DFT results

compound	symmetry	theory	result
Bi4Cu3V2O14	P-1	r²SCAN+U	largest spin moment within a sphere 0.68 μB
Sc4Os7Ge6	Im-3m	r2SCAN	reflectance (450 nm) 49 %; reflectance (550 nm) 46 %; reflectance (633 nm) 49 %; reflectance (650 nm) 49 %